Calculated properties

At the PBE level, ordered In0.4Ga0.6As (100) in #44 (8.4 Å slab) shows a surface energy of 0.49 J/m².